DFT results

We ran HSE06 on Rb2SiS3 (C2/m) and found that its calculated least direct gap is 4.00 eV, its calculated band gap with spin-orbit coupling is 3.93 eV, its density is 2.66 g/cm³ and its energy above competing phases is -39 meV/atom.
When BaSnTeO6 (P312) is calculated with HSE06, the calculated least direct gap is 4.65 eV.
When ScAlCO (P63mc) is calculated with HSE06, the calculated least direct gap is 3.45 eV.
We ran HSE06 on Mg2MnWO6 (P-1) and found that its calculated least direct gap is 3.04 eV.
When K2B4O7 (P-1) is calculated with HSE06, the calculated least direct gap is 6.69 eV.
We ran r2SCANh on AgHg2InTe4 (I-42m) and found that its calculated least direct gap is 0.50 eV, its density is 6.82 g/cm³ and its energy above competing phases is 1 meV/atom.
When K3TaSe4 (Pnma) is calculated with HSE06, the calculated least direct gap is 3.05 eV.
We ran HSE06 on Mg4ZnSe5 (P21) and found that its calculated least direct gap is 3.38 eV, its calculated band gap with spin-orbit coupling is 3.26 eV, its density is 3.60 g/cm³ and its energy above competing phases is 6 meV/atom.